At the MACE-MPA-0 (machine-learned potential) level, Ba2NiLi3Si2 (barium nickel lithium silicide) (P3m1, #156) shows a lowest ω_opt(Γ) (< 0 if imaginary) of 35.42 cm-1.
At the r²SCAN level, ScInSe2 (scandium indium selenide) (R-3m, #166) shows a lowest ω_opt(Γ) (< 0 if imaginary) of 43.28 cm-1.
According to PET-OMAD-S (machine-learned potential), intermetallic MgPt4Zn3 (I4/mmm, #139) has a lowest ω_opt(Γ) (< 0 if imaginary) of 74.67 cm-1.
According to r²SCAN, intermetallic RePd12 (Im-3, #204) has a lowest ω_opt(Γ) (< 0 if imaginary) of 79.45 cm-1.
At the PET-OMAD-S+D3(BJ) (machine-learned potential) level, Br1 I1 N2 Sn2 (Pmm2, #25) shows a lowest ω_opt(Γ) (< 0 if imaginary) of 44.85 cm-1.
According to HSE06+D3(BJ), C5H8BrIN2OTe (P-1, #2) has a lowest ω_opt(Γ) (< 0 if imaginary) of 33.45 cm-1.
At the r²SCAN level, intermetallic V3NbCo2 (P4/mmm, #123) (remark: doubtful) shows a lowest ω_opt(Γ) (< 0 if imaginary) of 124.7 cm-1.
According to MACE-MPA-0 (machine-learned potential), Ag4 Cd2 O1 S1 Sn2 Te6 (Cm, #8) has a lowest ω_opt(Γ) (< 0 if imaginary) of 28.41 cm-1.